Calculated properties

When elemental silicon (Si) (space group Fd-3m) (under a constant hydrostatic pressure of 8 GPa, in tension along [100], other stresses relaxed, stress and strain counted from the hydrostatic state) is calculated with r²SCAN (remark: past the first instability in r2SCAN), the true tensile stress at 22.5% strain is 33.4 GPa, the true tensile stress at 23.8% strain is 33.7 GPa, the true tensile stress at 25% strain is 33.5 GPa, the true tensile stress at 26.2% strain is 32.7 GPa and the true tensile stress at 27.5% strain is 31.5 GPa.

We ran RPBE on nickel monosilicide (NiSi) (space group Pnma) (MnP-type structure, axes b < a < c, in tension along [110], other stresses relaxed) (remark: not well converged with the k-mesh, so an early peak may not be real) and found that its true tensile stress at 17.5% strain is 17.0 GPa and its true tensile stress at 20% strain is 16.1 GPa.

When lithium metatantalate (LiTaO3) (space group R3c) (LiNbO3-type structure, in tension along [10-10], other stresses relaxed) is calculated with GGA-PBEsol, the true tensile stress at 10% strain is 12.8 GPa and the true tensile stress at 12.5% strain is 11.0 GPa.

When an ordered alloy with Ga on 1 of 2 Al sites in AlN (space group P63mc) (wurtzite structure, neutral AlGaN2 cell of symmetry P3m1, Ga fills whole (0001) planes, in tension along [0001], other stresses relaxed) is calculated with RPBE, the true tensile stress at 13.5% strain is 30.4 GPa, the true tensile stress at 15% strain is 30.0 GPa and the true tensile stress at 17.5% strain is 24.8 GPa.

When AlAs (space group F-43m) (in tension along [100], other stresses relaxed) is calculated with RPBE, the true tensile stress at 1% strain is 0.74 GPa, the true tensile stress at 2.5% strain is 1.90 GPa, the true tensile stress at 5% strain is 3.94 GPa, the true tensile stress at 7.5% strain is 6.05 GPa, the true tensile stress at 10% strain is 8.24 GPa and the true tensile stress at 12.5% strain is 10.4 GPa.

We ran r²SCAN on wolfram (W) (space group Im-3m) (under a constant hydrostatic pressure of 8 GPa, in tension along [111], other stresses relaxed, stress and strain counted from the hydrostatic state) and found that its true tensile stress at 1% strain is 4.22 GPa, its true tensile stress at 2.5% strain is 9.76 GPa, its true tensile stress at 5% strain is 17.3 GPa, its true tensile stress at 7.5% strain is 23.8 GPa, its true tensile stress at 10% strain is 28.4 GPa and its true tensile stress at 12.5% strain is 32.9 GPa.

When InSb (space group F-43m) (in tension along [110], other stresses relaxed) is calculated with r²SCAN, the true tensile stress at 1% strain is 0.59 GPa, the true tensile stress at 2.5% strain is 1.43 GPa, the true tensile stress at 5% strain is 2.68 GPa, the true tensile stress at 7.5% strain is 3.81 GPa, the true tensile stress at 10% strain is 4.74 GPa and the true tensile stress at 12.5% strain is 5.51 GPa.

We ran RPBE on InAs (space group F-43m) (in tension along [110], other stresses relaxed) and found that its true tensile stress at 15% strain is 6.56 GPa, its true tensile stress at 17.5% strain is 7.09 GPa, its true tensile stress at 20% strain is 7.47 GPa, its true tensile stress at 22.5% strain is 7.72 GPa, its true tensile stress at 25% strain is 7.87 GPa and its true tensile stress at 27.5% strain is 7.87 GPa.

We ran RPBE on Al (space group Fm-3m) (in uniaxial strain normal to (110), lateral lattice held) (remark: past the first instability in r2SCAN) and found that its true tensile stress at 18% strain is 8.91 GPa, its true tensile stress at 21% strain is 9.31 GPa, its true tensile stress at 24% strain is 9.62 GPa, its true tensile stress at 27% strain is 9.86 GPa, its true tensile stress at 30% strain is 10.0 GPa and its true tensile stress at 33% strain is 10.2 GPa.

When ruthenium monoaluminide (RuAl) (space group Pm-3m) (under a constant hydrostatic pressure of 8 GPa, in tension along [111], other stresses relaxed, stress and strain counted from the hydrostatic state) is calculated with r²SCAN (remark: run without spin, though a magnetic state lies lower at the highest stress; past the first instability in r2SCAN), the true tensile stress at 30% strain is 27.9 GPa.

When cadmium(II) telluride (CdTe) (space group F-43m) (in tension along [110], other stresses relaxed) is calculated with r²SCAN, the true tensile stress at 15% strain is 4.28 GPa, the true tensile stress at 17.5% strain is 4.62 GPa, the true tensile stress at 20% strain is 4.83 GPa, the true tensile stress at 22.5% strain is 4.91 GPa, the true tensile stress at 23.8% strain is 4.93 GPa and the true tensile stress at 25% strain is 4.91 GPa.

We ran GGA-PBEsol on Ir (space group Fm-3m) (under a constant hydrostatic tension of 2 GPa, in tension along [100], other stresses relaxed, stress and strain counted from the hydrostatic state) (remark: past the first instability in r2SCAN) and found that its true tensile stress at 27.5% strain is 51.4 GPa, its true tensile stress at 30% strain is 50.7 GPa and its true tensile stress at 32.5% strain is 49.4 GPa.